Simulation summary

r²SCAN+rVV10 gives BiAcTl2S4 (#10) an energy offset between the first and second valence bands of 0.98 eV.
r²SCAN with spin–orbit coupling predicts that C4H10N14O3 (#2) has an Eg (r2SCAN+SOC) of 2.53 eV.
r2SCAN gives TiZr14Hf (#38) a Ti-projected spin moment magnitude from a calculation with spin-orbit coupling of 0.89 Bohr magnetons and a net μ_spin (SOC) of 0.92 μB per formula unit.
r2SCAN predicts that ZnAgRhLa2 (#11) has an interband part of Im ε(ω) at a photon energy of 0.5 eV of 97, an interband part of Im ε(ω) at a photon energy of 0.75 eV of 59, an interband part of Im ε(ω) at a photon energy of 1 eV of 40, an interband part of Im ε(ω) at a photon energy of 1.25 eV of 27, an interband part of Im ε(ω) at a photon energy of 1.5 eV of 21 and an interband part of Im ε(ω) at a photon energy of 2 eV of 15.
r2SCAN predicts that InPt9Ta2 (#123) has a theoretical E_gap with SO coupling of 0.00 eV.
r2SCAN predicts that Ga4MgSr2Ge3 (#115) has a reflectance (λ = 450 nm) of 58 %, a reflectance (λ = 550 nm) of 62 %, a reflectance (λ = 633 nm) of 59 % and a reflectance (λ = 650 nm) of 58 %.
r²SCAN+U predicts that Cu3NiO9P2 (#14) has an E_above_hull of 0.0 meV per atom and a ρ_calc of 4.75 g/cm3.
r2SCAN predicts that CuAgIn2 (Imm2) has a ħω_p of 7.16 eV, a root-mean-square Fermi velocity of 11.7 ×10⁵ m/s, a resistivity–mean free path product (ρλ) of 11.7 ×10⁻¹⁶ Ω m², a lowest plasma frequency ωp of 6.95 eV, a largest intraband plasma frequency of 7.38 eV and a resistivity scaling figure of merit ρλ for the best axis of 11.0 ×10⁻¹⁶ Ω m².